HSEsol predicts that tetragonal Ta5Fe [P4/mmm] ((100) biaxial strain, ε = -1.2%) has a V/N of 16.5 A^3/atom.
r2SCAN gives tetragonal LaCdSi [I41md] a density ρ of 6.126 g/cm^3, a ⟨dNN⟩ of 2.835 Å, a lattice constant a of 4.423 Å, a lattice parameter c of 15.48 Å and a mean Cd-site bond distance (CN = 3) of 2.567 Å.
HSE06+D3 predicts that monoclinic ZrSe2I2 [C2/m] has a lattice constant a of 7.293 Å, a unit-cell parameter b of 12.76 Å, a lattice parameter c of 7.672 Å, a density ρ of 4.994 g/cm^3, a ⟨dNN⟩ of 2.648 Å and a conventional-cell β of 110.4 °.
r2SCAN+D3(BJ) gives monoclinic Ga4Te3Se [Pm] (strained +1.5% in shear between [100] and [010]) an energy difference ΔE with respect to the unstrained lattice of 0.649 meV atom⁻¹ and a stress in shear of 0.477 GPa.